TiSiSe (space group P4/nmm) was studied in DFT-PBEsol, where its density equals 5.445 g/cm³, its mean distance to the nearest neighbour equals 2.569 Å, its lattice constant a equals 3.467 Å, its lattice constant c equals 7.860 Å and its mean distance from the Ti site to its 9 nearest neighbours equals 2.670 Å.

Within DFT-r2SCAN, intermetallic Pd₂Al₃ (space group P6₃/mmc) is found to have a density of 5.750 g/cm³, a mean distance to the nearest neighbour of 2.513 Å, a lattice constant a of 3.885 Å, a lattice constant c of 12.98 Å and a mean distance from the Al site to its first shell of neighbours of 2.786 Å. In experiments on Pd2Al3 (P-3m1), the density is 6.132 g/cm³ (X-ray).